According to r2SCAN meta-GGA, Sc12TiIn3 (No. 123) has a mean atomic volume of 23.1 Å^3/atom. According to r²SCAN+rVV10, BaPb3I8 (No. 166) has a mean atomic volume of 44.4 Å^3/atom. At the r²SCAN+rVV10 level, SrSb5 (No. 12) shows a mean atomic volume of 30.2 Å^3/atom. According to r2SCAN meta-GGA, Ag5Au6Sb (Immm) has a mean atomic volume of 18.0 Å^3/atom. According to r2SCAN meta-GGA, CoHf4S8 (No. 12) has a mean atomic volume of 20.1 Å^3/atom. According to r2SCAN meta-GGA, AgZn4Al (No. 15) has a mean atomic volume of 15.4 Å^3/atom. At the r2SCAN meta-GGA level, MgNiRh2N (P4/mmm) shows a mean atomic volume of 12.3 Å^3/atom. At the r2SCAN meta-GGA level, NaSiP (Cmcm) shows a mean atomic volume of 20.0 Å^3/atom.